Simulation summary

HSE06 with spin-orbit coupling where it matters, over all directions predicts that ZnBeO2 (Pna21) has a m_e* of 0.41 mₑ.

r2SCAN meta-GGA predicts that Cd2SiTe4 (I-4) has a calculated E_g of 1.5 eV.

r2SCAN meta-GGA gives a (1 1 0)-oriented surface of Ta2Ge (I4/mmm) a surface formation energy of 2.0 J m-2.

r2SCAN meta-GGA gives Fe2Co3Al (Cmmm) a current spin polarization P (majority minus minority) of 100 %, a minimum directional plasma frequency of 5.33 eV, a free-carrier plasma frequency along the direction where it is highest of 5.78 eV, a ρλ figure of merit of 14.8 10⁻¹⁶ Ω m², a ρ × λ (best axis) of 13.7 10⁻¹⁶ Ω m² and a ρλ along the worst axis of 16.5 10⁻¹⁶ Ω m².

r2SCAN meta-GGA predicts that ScTaGe (P4/nmm) (no spin) has an E_f of -0.7 eV atom⁻¹.

r2SCAN meta-GGA predicts that a (1 0 0)-oriented surface of TmPdGa5 (P4/mmm) has a surface formation energy of 1.0 J m-2.

r2SCAN meta-GGA gives Ti3Sn (Cmcm) a magnetization M of 0.0 μ_B/atom.

r2SCAN meta-GGA gives CuPd5S8 (F-43m) an E_f of -0.3 eV atom⁻¹.